First-principles data

gaseous ZrH3⁻, anion of: zirconium trihydride | ωB97M-V//ωB97X-D3(BJ) (remark: a ground state's spin is unsure) | GS spin multiplicity: 3